Calculations on a copper interstitial defect (Cu_{i}) in wurtzite GaN in #186 with DFT (r2SCAN) (remark: this charge state isn't settled) yield a nearest-neighbor Cu-N distance (charge state +2) of 1.96 Å.
With PBEsol on rescaled r2SCAN geometries (VASP), we obtain for interstitial O at the intrinsic stacking fault on (111) in Ru in Fm-3m (relative to its lowest site in the bulk) (remark: not checked against measurements) a site energy ΔE for 4-fold Ru coordination, 2.7 Å from the central plane of the planar defect of 0.492 eV and a site energy ΔE for 4-fold Ru coordination, 4.8 Å from the central plane of the planar defect of 0.232 eV.
With HSE06 on r2SCAN geometries, we obtain for I substituting for Te at the (111) coherent twin boundary in CdTe in #216 (rotational twin, charge state +1) (remark: not checked against measurements) a dopant segregation energy at the site closest to the fault plane, taken from the side of the polar fault with the lower dopant energy, negative values meaning segregation is favored of -0.005 eV.
With ωB97M-V/SMD//B3LYP-D4 with no outer waters, we obtain for aqueous-phase [Cu(C4H13N3)(H2O)2]2+ (square pyramidal, doublet, ligand bound by 3 amine N; ligand, in any protonation state: diethylenetriamine) a net atomic charge of copper from intrinsic atomic orbitals of 1.32 e, an intrinsic atomic orbital charge on the diethylenetriamine ligand of 0.54 e, a ⟨q_IAO⟩ of the H₂O ligands of 0.07 e, a q_IAO(most positive H) of 0.438 e and a spin population ρs(Cu) of 0.67.
Calculations on the aqueous cleavage of the Ge-Ge bond of GeH2F-GeH3 (a cluster model of germanium) by HF2⁻ (3 further explicit waters, etchant at 1 mol/L, an alternative to the lowest path found, direct path with no adduct) with PBE0-D3(BJ)/SMD//B3LYP-D4 (remark: this method missed its lab check; ωB97M-V's barriers for Ge and SiGe are far above those from measured etch rates) yield an activation free energy at 25 °C (largest rise from the reactants or any earlier minimum) of 138.2 kJ/mol.
With LAK on r2SCAN geometries, we obtain for an In atom (bonded to 5 O; 3.68 Å from the defect) at an O vacancy (charge +2; the missing O was bonded to 2 In and 1 Zn; nearest metals Zn at 2.1 Å, In at 2.2 Å, In at 2.3 Å, In at 3.3 Å and Zn at 3.5 Å) in amorphous mixed oxide of indium, gallium and zinc in the atomic proportions 2:1:3 (remark: such values missed their lab check, which had only other elements; a learned potential made the glass) a ¹¹⁵In C_Q of 98 MHz.
With CCSD(T)//ωB97X-D3(BJ), we obtain for cleavage of the IO–H bond in gas-phase HOI (remark: not checked against measurements) a bond dissociation energy at 0 K of 4.13 eV.
Calculations on Mo-doped ZnO (P63mc, 2.78% of Zn sites substituted, 1.2×10²¹ cm⁻³) (regular array of uncharged dopant atoms, r2SCAN-optimized cell of the undoped host, site point group 3m, spin-orbit effects omitted) with TASK on r2SCAN geometries (remark: not checked against measurements; dopant states pin the Fermi level, so the carrier count is an estimate) yield a theoretical mean energy of the majority-spin Mo d level in the gap (above the valence band edge) of 1.30 eV, a theoretical bottom of the majority-spin Mo d level in the gap (above the valence band edge) of 1.28 eV, a theoretical top of the majority-spin Mo d level in the gap (above the valence band edge) of 1.33 eV, a filling of the majority-spin Mo d level in the gap of 100 % and a share on Mo of the majority-spin Mo d level in the gap of 70 %.
With DD-PBE0, we obtain for the F_O defect in a-In-Ga-O (In/Ga = 1/1) (O site, d(In–O) = 2.05, 2.06, 2.09 Å in the defect-free cell) (remark: a learned potential made the glass; not checked against measurements; one site in one model) an O-vacancy filling reaction energy vs. ½F2 (q_empty = 0, q_filled = +1, EF at CBM, favorable below zero) of -3.47 eV and an O-vacancy filling reaction energy vs. ½F2 (q_empty = +2, q_filled = +1, EF at CBM, favorable below zero) of -5.53 eV.
With ωB97M-V/SMD//B3LYP-D4, we obtain for Si-Si scission by F⁻(aq) (Si model cluster: Si(SiH3)F2-SiH3) (3 extra explicit H2O, [etchant] = 1 M, associative alternative to the lowest pathway found) (remark: this method missed its lab check; rough, as a constrained structure stands in for a saddle) an activation free energy at 25 °C (largest rise from the reactants or any earlier minimum) of 57.2 kJ/mol.
With r2SCAN+rVV10 with PBEsol's Born charges and ε∞, we obtain for anatase-type TiO2 with Si occupying 4 of the Ti sites in 8 formula units (one special quasirandom structure, stress-free, space group P2221, ideal anatase axes ordered a ≤ b, monodomain, fixed strain, T = 0 K) (remark: this method missed its lab check; a very soft mode makes the permittivity uncertain along one axis) a static relative permittivity εr (lowest principal value) of 14.2, a middle principal value of the diagonalised static permittivity tensor of 19.6 and a largest principal static dielectric constant of 24.1.
Calculations on gaseous NHF2 (name: difluoroamine) with PBE0-D3(BJ)//ωB97X-D3(BJ) yield a vertical IP of 12.11 eV.